Calculated properties

Sc5AsSe4(010) surface (No. 71); DFT-r2SCAN; r²SCAN adsorption energy E_ads of molecularly adsorbed H2: -0.16 eV
AgPrSb2(102) surface (No. 129); DFT-r2SCAN; r²SCAN adsorption energy E_ads of molecularly adsorbed H2: -0.15 eV
VZrGe(001) surface (No. 139); DFT-r2SCAN; r²SCAN adsorption energy E_ads of molecularly adsorbed H2: -0.30 eV
Dy2Pd2Ge3 (Cmcm), (100) surface; DFT-r2SCAN; r²SCAN adsorption energy E_ads of molecularly adsorbed H2: -0.17 eV
La3PI3 (I4132), (100) surface; DFT-r2SCAN; r²SCAN adsorption energy E_ads of molecularly adsorbed H2: -0.16 eV
GaMg2AgS4(102) surface (No. 121); DFT-r2SCAN; r²SCAN adsorption energy E_ads of molecularly adsorbed H2: -0.16 eV
GaHf4N2(130) surface (No. 63); DFT-r2SCAN; r²SCAN adsorption energy E_ads of molecularly adsorbed H2: -0.38 eV
NiYSi3(131) surface (No. 65); DFT-r2SCAN; r²SCAN adsorption energy E_ads of molecularly adsorbed H2: -0.46 eV
PrGeSi(001) surface (No. 74); DFT-r2SCAN; r²SCAN adsorption energy E_ads of molecularly adsorbed H2: -0.13 eV
GaSrAs(210) surface (No. 62); DFT-r2SCAN; r²SCAN adsorption energy E_ads of molecularly adsorbed H2: -0.09 eV
Zr4CN3(01-18) surface (No. 166); DFT-r2SCAN; r²SCAN adsorption energy E_ads of molecularly adsorbed H2: -0.12 eV
Ca5Ge3(112) surface (No. 140); DFT-r2SCAN; r²SCAN adsorption energy E_ads of molecularly adsorbed H2: -0.13 eV
In9Co4Sc11(110) surface (No. 65); DFT-r2SCAN; r²SCAN adsorption energy E_ads of molecularly adsorbed H2: -0.29 eV
Ti3SiN (Cmcm), (130) surface; DFT-r2SCAN; r²SCAN adsorption energy E_ads of molecularly adsorbed H2: -0.54 eV
Nb4Ba5O15(0001) surface (No. 164); DFT-r2SCAN; r²SCAN adsorption energy E_ads of molecularly adsorbed H2: -0.10 eV
InTi2N MAX phase(10-10) surface; DFT-r2SCAN; r²SCAN adsorption energy E_ads of molecularly adsorbed H2: -0.26 eV